Simulation summary

At the PET-MAD-S 1.6 (machine-learned potential) level, Ir1 Ru7 in Fm$\bar{3}$m (remark: without LO-TO splitting) shows a maximum zone-center phonon frequency (no LO-TO splitting) of 182 cm⁻¹.
At the GW (G₀W₀@r²SCAN) level, β-gallium sesquioxide in C2/m (under uniaxial strain of +2% in the [010] direction) shows a calculated E$_g$^dir of 4.454 eV. In the lab, unstrained Ga2O3 (β, C2/m) shows a smallest direct gap of 4.9 eV (ARPES).
At the GGA-PBEsol level, Rb1 Sb1 Te2 in R$\bar{3}$m (remark: doubtful) shows a low-frequency dielectric constant of 36.
At the vdW-DF3-opt1 level, Ag1 Ca1 Cl6 Na1 Pb1 in R3 shows a V/N of 26 A^3/atom.
According to r²SCAN+D3(BJ), W3MoS3Se5 in P3m1 (-1% biaxial strain in the (0001) plane) (remark: without LO-TO splitting) has a maximum zone-center phonon frequency (no LO-TO splitting) of 426 cm⁻¹.
According to r²SCAN+rVV10, N1 Sc2 in I4$_1$/amd has a calculated energy gap of 0.0 eV.
At the HSE level, Ge1 Pt1 Zr1 in P6$_3$mc shows a D(E) averaged from about 0.2 eV below to about 0.2 eV above E$_F$ of 0.196 states/eV per atom.
According to PET-OMat-S (machine-learned potential), As5 B1 Ga3 In1 in R3m (remark: without LO-TO splitting) has a maximum zone-center phonon frequency (no LO-TO splitting) of 602 cm⁻¹.